At the r2SCAN level, W7Mo (10-10) in R-3m shows a surface energy of 3.6 J/m².

Measurements on Ta (Im-3m) find a density of 16600 kg/m³, or 16.6 g/cm³ (at STP) and a cohesive energy of 8.1 eV per atom (0 K). At the r2SCAN+rVV10 level, alpha-Ta (spin polarisation off) shows a density of 16.80 g/cm³, a cohesive energy of 8.34 eV/atom and a states at Fermi level of 1.211 per eV per atom.

At the the study of a defect (r2SCAN+rVV10, against HSE06's band edges) level, the Mn interstitial in Cd7ZnTe8 in F-43m shows an interstitial's formation energy in mid-gap, from its element of 0.65 eV.

According to r2SCAN, a neutral Se-site vacancy in ZnBe3Se4 in I-42m has a change of the net moment by a vacancy of 0.00 μB.